Formula & Space group & Case & Functional & Remark & Result \\
\hline
SiH$_2$Br$_2$* dissociation to SiH$_2$Br* + Br* at the (111) surface of molybdenum & - & - & RPBE//rev-vdW-DF2 & it probably has a faster way to split; the saddle is mainly another motion than the bond's breaking; further bonds break past the saddle & activation barrier from the adsorbed reactant 0.05 eV; energy of the transition state relative to the gas-phase reactant 0.10 eV \\
MoP & P$\bar{6}$m2 & W$_{\mathrm{i}}$ diffusion & r²SCAN & not checked against measurements; a lower path may be missing & migration barrier (within the (001) plane) 0.60 eV; upper bound on the migration barrier (in all three dimensions) 0.77 eV; solution energy at the highest saddle (against bulk W) 8.69 eV; migration barrier as a true interstitial, never resting on a host atom's site 0.42 eV \\
unfunctionalized (10$\bar{1}$0) face of ZnO in the wurtzite structure & - & surface Zn atom (bonded to 2 O, and to 2 F of the adsorbate; 0.1 Å below the adsorbate-free surface's top heavy atom) beside reacted MoF6 (split into F5MoO (with O from the slab, on Zn) and F (on Zn)), coverage 0.75 × 10¹⁴ cm⁻² & r²SCAN ΔSCF on r²SCAN+rVV10 geometries & its lab check passed, but had no case like this; its calibration, in a metal, may not carry over; other products may be lower & core-level Zn 2p3/2 binding energy (from the vacuum level of the adsorbate-free surface, calibrated to one measured line) 1027.05 eV \\
individual N atom on an uncovered MgO(100) substrate & - & - & r²SCAN+rVV10 & this method missed its lab check on barriers; assumes that the spin changes freely along the path & hopping diffusion barrier in the easiest direction 0.751 eV \\
cassiterite (SnO$_2$) & - & Ta substituting for Sn complexed with Zn substituting for Sn, ground-state configuration in each charge state & HSEsol & not checked against measurements & transition level above valence band (+1/0) 0.36 eV; pressure coefficient of the transition level's height above the valence band (+1/0) -4 meV/GPa; pressure coefficient of the transition level's depth below the conduction band (+1/0) 57 meV/GPa \\
monoclinic HfO2 & P21/c & N on O's site next to a vacancy of O, on the O site with 3 Hf neighbours at a mean 2.08 Å and the O site with 3 Hf neighbours at a mean 2.08 Å, net spin 1 μB at charge +2 and 0 μB at charge +1, in a metastable form at charge +1 & HSE06 & one charge is never the lowest (negative U); the host also self-traps holes; such energies were too low in their lab check & vertical emission energy if radiative (hole capture at charge +1) 0.67 eV; vertical photoionization energy (hole release from charge +2) 3.07 eV \\
β-Ga$_2$O$_3$ & - & C substituting for O complexed with H in an interstitial position, O site with Ga coordination number 3 and average bond distance 1.91 Å, supercell moment 0 μB for charge +1, 1 μB for charge 0, metastable atomic arrangement for charge +1 & HISS & a lower electronic state was found; one charge is never the lowest (negative U); one vibration describes it poorly; the host also self-traps holes; from an extrapolated curve; such barriers missed their lab check, and real ones can be far lower & Marcus capture barrier (hole capture at charge 0) 0.00 eV \\
AlN & - & Ge substituting for Al complexed with Sc substituting for Al, ground-state configuration in each charge state & HSE06 & not checked against measurements & change in formation energy at a hydrostatic volume change of -1.5% (charge -1, Fermi level at the valence band top) 291 meV; change in formation energy at a hydrostatic volume change of +1.5% (charge -1, Fermi level at the valence band top) -288 meV; change in formation energy at -2% biaxial strain in the (001) plane (charge -1, Fermi level at the valence band top) 640 meV; change in formation energy at +2% biaxial strain in the (001) plane (charge -1, Fermi level at the valence band top) -679 meV; change in formation energy at -1% strain under uniaxial stress along [100] in the most favourable orientation (charge -1, Fermi level at the valence band top) 110 meV; change in formation energy at +1% strain under uniaxial stress along [100] in the most favourable orientation (charge -1, Fermi level at the valence band top) -137 meV \\
Zn_2 on clean C54 TiSi$_2$(001) & - & lowest-energy motif found, surface reactions not excluded & r²SCAN+rVV10 & this method missed its lab check; may include a change of the surface itself; it reacts with the surface, and a lower structure may well be missing; the thin slab distorts; the surface is metastable, as it has a lower form & binding energy per atom against isolated adatoms (positive if bound) -0.24 eV \\
amorphous Ga-Zn oxide (Ga:Zn = 5:1) & - & O atom (bonded to 3 Ga at 1.84 to 2.01 Å) (the higher in coupling of 2 such), defect-free, quenched sample 8 & r²SCAN & such values missed their lab check; a learned potential made the glass & quadrupole coupling C_Q of ¹⁷O 4.73 MHz; field-gradient asymmetry η 0.31 \\
InGaZnO$_4$ (amorphous, 6.9 surface OH per nm²) & - & C atom (in C12H33N4Zr; bonded to 3 H and C; one of 4 alike) of reacted Zr(NEtMe)4 (turned into C12H33N4Zr (with H from the slab, on Ga and O)), coverage 0.43 × 10¹⁴ cm⁻² & PBEsol ΔSCF on r²SCAN+rVV10 geometries & its lab check passed, but had no case like this; one small patch, and a learned potential made the glass; the surface is metastable, as it has a lower form; other products may be lower & core-level C 1s binding energy (from the vacuum level of the adsorbate-free surface, calibrated to one measured line) 289.57 eV \\
CH$_3$-passivated Si(111) with one CH$_3$ per outermost Si atom & - & etch step (*Si)3Si(CH3) + HCl(g) → (*Si)3SiCl + CH4(g) (HCl replacing CH3), simulation box with 1.15 nm² in-plane area & r²SCAN+rVV10 & not checked against measurements & adsorption energy before reaction (negative if bound) -0.15 eV; reaction energy (from the separated reactants to the separated products) -1.30 eV; reaction energy (from the separated reactants to the adsorbed products, before desorption) -1.40 eV; desorption energy of the gaseous product 0.10 eV \\
normal Si–Si bond plus one extra H atom near the interface of SiO$_2$ with strain-relaxed Si$_{0.5}$Ge$_{0.5}$(001) & - & d$_{int}$ = 0.7 Å (in Si$_{0.5}$Ge$_{0.5}$, from interface #2) & TASK & one site in one model; the passivant doesn't stay bonded at the defect; the same calculation in HSE06 missed its lab check & transition level above valence band of Si0.5Ge0.5 (+1/-1) 0.38 eV \\
Al_4 adsorbed on pristine rutile TiO$_2$(110) & - & minimum-energy configuration found, non-reacted with the surface & rev-vdW-DF2 & the same calculation in r2SCAN+rVV10 missed its lab check; an atom lies within the surface; the lowest form lies wholly beneath the top layer; depends on the slab's thickness & energy per atom relative to the bulk metal -0.86 eV; binding energy per atom against free atoms (positive if bound) 4.21 eV; energy to split into adsorbed clusters of 2 and 2 atoms -1.27 eV \\
α-cristobalite SiO$_2$(101) slab bearing 4.9 single silanols (≡Si-OH) per square nanometer of surface & - & loss peak (mostly the O-H stretch of hydrogen-bonded OH bonded to Si; the lower in wavenumber of 2 such) in the infrared difference spectrum (after less before, reacting groups only, field normal to the surface, 20 cm-1 line width) of the step Hf-O-H* + SiH(NMe2)3 → Hf-O-SiH(NMe2)2* + HNMe2 (earlier: HfCl4 binds at O-H and loses Cl as HCl, then H2O replaces the grafted group's Cl with OH, releasing HCl (three times)), computational cell 1.6 nm² in area & r²SCAN+rVV10 & not checked against measurements; the product may have lower forms & infrared intensity lost (per cell, as that of one line of the same height) 67 km/mol \\
CH3O adsorbed on Al-terminated NiAl(100) & - & - & r²SCAN+rVV10//rev-vdW-DF2 & the same calculation in rev-vdW-DF2 missed its lab check & formation energy (against CH4(g), H2O(g) and H2(g)) -0.84 eV \\